When ordered Cd₀.₅Hg₀.₅S₀.₂₅Se₀.₇₅ [P3m1, no. 156] is calculated with HSE, the electron effective mass is 0.06 electron masses.
We ran HLE16 on TaLi₃SSe₃ [R3m, no. 160] and found that its mean electronic relative permittivity is 2.821, its long-wavelength refractive index (mean over directions) is 1.680 and its birefringence (extraordinary less ordinary index) is -0.035.
We ran r²SCAN on AlIn5P6 [P-31m] and found that its density of states within about 0.4 eV of the Fermi level is 0.316 states/eV per atom and its highest zone-centre vibration of the computed cell is 287.1 cm⁻¹.
When RhRu₂ [P6₃/mmc, no. 194] is calculated with PET-OMAD-S (machine-learned potential), the volume is 13.3 Å³ per atom.